Computed values

Task: estimate the r²SCAN result for B for Si in plane 1 (site 2, with 3 Co and 4 Si as neighbours) at a contact of amorphous Co0.50Si0.50 on Si, sample 1.
Answer: ΔV (doped − undoped) -8.91 Å³, residual energy after dopant removal 0.023 eV and magnitude of the volume change remaining once the dopant is removed 1.3 Å³

Q: What does r2SCAN (our DFT code) give for a Σ5(310) grain boundary in Co, second form, with H in hole 1 and Si in hole 2 and Si in hole 3 and F for its roomy atom?
A: The specific resistance AR is 1.819 fΩ m².

Task: estimate the r2SCAN (VASP, four layers) result for oxygen adsorbed on Nb(110).
Answer: E$_{ads}$(O) at 1/4 ML -4.99 eV, differential E$_{ad}$ of O (θ from 1/4 to 1/2 ML) -4.79 eV, differential E$_{ad}$ of O (θ from 1/2 to 1 ML) -4.04 eV, ΔΦ at 1/4 ML -0.17 eV and perpendicular stretch frequency ν$_{⊥}$ of O adatoms at 1/4 ML 476 cm⁻¹

Q: What does PET-MAD (a learned potential) give for the Ru grain boundary on (10$\bar{1}$3) with its loosely packed Ru atom replaced by S?
A: The E$_{seg}$ per defect is 0.0076 eV and the GB excess volume is 0.818 Å.

Q: What does a tunnelling model on r2SCAN (VASP, relaxed) give for B for Si in plane 3 (site 1, with 4 Si as neighbours) at a contact of amorphous Ti0.50Si0.50 on Si, sample 21?
A: The log10(ρc [Ω·cm²]) is -9.40.

Q: What does r²SCAN give for the second configuration of the (11$\bar{2}$3) grain boundary in ruthenium?
A: The boundary energy γ is 2.07 J/m^2, the GB excess volume is 0.334 Å and the specific resistance AR is 0.7162 fΩ m².

Task: estimate the r²SCAN result for a Σ5(310) grain boundary in Cu with S at interstitial site 1 and O at interstitial site 2.
Answer: E$_{seg}$ per defect -1.32 eV, boundary energy γ -1.12 J/m^2 and GB excess volume 1.33 Å

Q: What does HSE06 (VASP, on a learned potential's structure) give for a single Ge hop across site 21 of non-crystalline SiO$_{2}$ model G (Si⁴⁺-O-Si⁴⁺ pathway, Si-O-Si = 130°)?
A: The hop reaction energy (E$_{FS}$ − E$_{IS}$) is -0.269 eV and the activation energy for migration is 1.13 eV.

Task: estimate the LDA (SIESTA, unrelaxed, basis: double-ζ polarised) result for the 2-fold Cu Σ19(331) GB supercell with Si_Cu at the loose site.
Answer: specific resistance AR 0.2698 fΩ m²

Q: What does the mean of r2SCAN and BEEF-vdW give for oxygen on Re(0001) at +5% strain?
A: The E$_{ads}$(O) at 1/4 ML is -3.87 eV, the differential E$_{ad}$ of O (θ from 1/4 to 1/2 ML) is -3.73 eV, the differential E$_{ad}$ of O (θ from 1/2 to 1 ML) is -3.21 eV, the ΔΦ at 1/4 ML is 0.11 eV, the perpendicular stretch frequency ν$_{⊥}$ of O adatoms at 1/4 ML is 496 cm⁻¹ and the energy to exchange the top two layers with adsorbed oxygen is 0.00 eV per atom.

Q: What does PET-MAD (a learned potential) give for O hopping along Ge(for Si⁴⁺)-BH(for O)-Si⁴⁺ in amorphous SiO2, model C (across 46: Si-O-Si 162°)?
A: The formation energy with respect to the atom in crystalline silicon is 0.724 eV and the hop reaction energy (E$_{FS}$ − E$_{IS}$) is -1.71 eV.

Task: estimate the a tunnelling model on r2SCAN (VASP, relaxed) result for As for Ge in plane 3 (site 3, with 3 Ge and 1 Si as neighbours) at a contact of amorphous Ti0.33(Si,Ge)0.67 on Si0.5Ge0.5, sample 3.
Answer: log10(ρc [Ω·cm²]) -9.54

Task: estimate the PET-MAD (a learned potential) result for a Σ5(210) boundary in copper modeled in a 2-fold cell with an interstitial oxygen impurity at site 1.
Answer: E$_{seg}$ per defect -1.09 eV and GB excess volume 0.512 Å

Task: estimate the PET-MAD (a learned potential) result for oxygen on a monolayer of Rh on Pd on Ir(111).
Answer: E$_{ads}$(O) at 1/4 ML -3.34 eV, differential E$_{ad}$ of O (θ from 1/4 to 1/2 ML) -2.68 eV, differential E$_{ad}$ of O (θ from 1/2 to 1 ML) -1.54 eV and perpendicular stretch frequency ν$_{⊥}$ of O adatoms at 1/4 ML 505 cm⁻¹

Task: estimate the PET-MAD (a learned potential) result for the boron migration step along an O-Si⁴⁺-O unit with 116° and 148° Si-O-Si bridges in the amorphous SiO$_{2}$ network (structure D, around site 18).
Answer: hop reaction energy (E$_{FS}$ − E$_{IS}$) 1.22 eV and activation energy for migration 2.35 eV

Task: estimate the r²SCAN result for sample 13 of the contact of amorphous Ti$_{0.50}$(Si,Ge)0.50 on Si$_{0.5}$Ge$_{0.5}$ with Ge replaced by Ga at plane 5, site 3 (1 Ge and 3 Si neighbours).
Answer: ΔV (doped − undoped) -3.49 Å³, residual energy after dopant removal 4e-05 eV and magnitude of the volume change remaining once the dopant is removed 0.17 Å³

Q: What does r2SCAN (VASP, four layers) give for the O/Pt(111) system at an applied strain of +8%?
A: The E$_{ads}$(O) at 1/4 ML is -1.81 eV, the ΔΦ at 1/4 ML is 0.15 eV and the perpendicular stretch frequency ν$_{⊥}$ of O adatoms at 1/4 ML is 348 cm⁻¹.

Task: estimate the a tunnelling model on HSE06+SOC result for the C-doped a-Ti$_{0.50}$(Si,Ge)0.50/Si$_{0.5}$Ge$_{0.5}$ contact (wide-cell sample 9, dopant on Ge site 5 in plane 2, with 3 Ge and 1 Si neighbors).
Answer: log10(ρc [Ω·cm²]) -8.51

Q: What does PET-MAD (a learned potential) give for O/Re/Co/Re(0001)?
A: The E$_{ads}$(O) at 1/4 ML is -4.80 eV, the differential E$_{ad}$ of O (θ from 1/4 to 1/2 ML) is -4.66 eV, the differential E$_{ad}$ of O (θ from 1/2 to 1 ML) is -3.89 eV and the perpendicular stretch frequency ν$_{⊥}$ of O adatoms at 1/4 ML is 546 cm⁻¹.

Task: estimate the HSE06+SOC result for substitutional B on Si site 1 (2 Ge and 2 Si neighbors) in layer 4 of the a-Ti$_{0.50}$(Si,Ge)0.50/Si$_{0.5}$Ge$_{0.5}$ interface (sample 14).
Answer: segregation energy relative to the bulk -0.518 eV and change in electron Schottky barrier height 0.779 eV

Q: What does r2SCAN (VASP, relaxed) give for substitutional P on Si site 2 (3 Ge and 1 Si neighbors) in layer 2 of the a-Ti$_{0.50}$(Si,Ge)0.50/Si$_{0.5}$Ge$_{0.5}$ interface (sample 11)?
A: The segregation energy relative to the bulk is -0.445 eV, the change in electron Schottky barrier height is -0.714 eV and the ΔV (doped − undoped) is -0.573 Å³.

Q: What does PET-MAD (a learned potential) give for C hopping along Ge(for Si⁰)-Si¹⁺-O at a Si(110)/SiO2 interface, model C (entry 47: Si-Si 2.35 Å, Si-O-Si 141°) at -2.0% strain?
A: The formation energy with respect to the atom in crystalline silicon is 1.67 eV and the hop reaction energy (E$_{FS}$ − E$_{IS}$) is 2.05 eV.

Q: What does OrbMol (a learned potential, on PBE0 structures) give for AlH insertion into H$_{3}$Si-OCH$_{3}$?
A: The binding energy of the pre-reaction complex is 44.42 kJ/mol, the ΔE‡ for insertion is 26.71 kJ/mol and the energy change of the reaction is -148.38 kJ/mol.

Q: What does r2SCAN (our DFT code, on a learned potential's structure, coarse mesh) give for a Σ11(113) grain boundary in iridium with silicon replacing the host atom at the small-volume site?
A: The E$_{seg}$ per defect is -0.36 eV and the boundary energy γ is 0.169 J/m^2.

Q: What does PET-MAD (a learned potential) give for a (10$\bar{1}$2) GB in Ru with O inserted in interstice 1?
A: The E$_{seg}$ per defect is -1.70 eV and the GB excess volume is 0.498 Å.

Task: estimate the PET-MAD (a learned potential) result for the Si⁰ → Si²⁺ → O hop of P in Si(110)/SiO$_{2}$ interface model E (entry 30, d_Si-Si = 2.35 Å, θ_Si-O-Si = 138°).
Answer: formation energy with respect to the atom in crystalline silicon 2.70 eV and hop reaction energy (E$_{FS}$ − E$_{IS}$) 0.106 eV

Task: estimate the r²SCAN result for the S–O co-doped Σ13(510) boundary of molybdenum (S in interstice 1, O substituted for Mo at the small-volume site).
Answer: E$_{seg}$ per defect -2.23 eV, GB excess volume 1.05 Å and specific resistance AR 1.516 fΩ m²

Task: estimate the HSE result for Pb hopping along Si²⁺-S(for O)-Si⁴⁺ at a rough Si(001)/SiO2 interface (across 26: Si-O-Si 159°).
Answer: formation energy with respect to the atom in crystalline silicon 1.06 eV and hop reaction energy (E$_{FS}$ − E$_{IS}$) 0.122 eV

Task: estimate the r²SCAN result for Se_Si at the a-Ti$_{0.50}$Si$_{0.50}$/Si contact (plane 2, site 1, 4 Si neighbours, sample 14).
Answer: ΔV (doped − undoped) -3.22 Å³, residual energy after dopant removal 0.00020 eV and magnitude of the volume change remaining once the dopant is removed 0.12 Å³

Task: estimate the r2SCAN (our DFT code, relaxing) result for the Cu Σ13(510) GB with the atom at its large-volume site removed and the atom at its small-volume site replaced by S.
Answer: E$_{seg}$ per defect -0.44 eV, GB excess volume 1.10 Å and specific resistance AR 0.5271 fΩ m²

Q: What does LDA (SIESTA, unrelaxed, minimal basis) give for a Σ5(310) boundary in tungsten modeled in a 2-fold cell with an interstitial hydrogen impurity at site 1?
A: The specific resistance AR is 0.4244 fΩ m².

Q: What does BEEF-vdW (Quantum ESPRESSO) give for the O/Hf(0001) system at an applied strain of -2%?
A: The E$_{ads}$(O) at 1/4 ML is -5.81 eV, the differential E$_{ad}$ of O (θ from 1/4 to 1/2 ML) is -5.67 eV, the differential E$_{ad}$ of O (θ from 1/2 to 1 ML) is -5.12 eV, the ΔΦ at 1/4 ML is -0.13 eV and the perpendicular stretch frequency ν$_{⊥}$ of O adatoms at 1/4 ML is 437 cm⁻¹.